Calculated properties

We ran MACE-MPA-0+D3(BJ) (machine-learned potential) on BaAl2HfO6 in R32, no. 155 (remark: without LO-TO splitting) and found that its highest-frequency Γ mode without LO–TO splitting is 757 1/cm.
When CoPtNi2 in P4mm, no. 99 is calculated with EAM (force field) (remark: without LO-TO splitting), the highest-frequency Γ mode without LO–TO splitting is 295 1/cm.
When ZnTiIr2 in Fm-3m, no. 225 is calculated with DFT-LDA (remark: without LO-TO splitting), the highest-frequency Γ mode without LO–TO splitting is 252 1/cm.
We ran DFT (PBEsol) on Th2Cu in I4/mcm, no. 140 (remark: without LO-TO splitting) and found that its highest-frequency Γ mode without LO–TO splitting is 146 1/cm.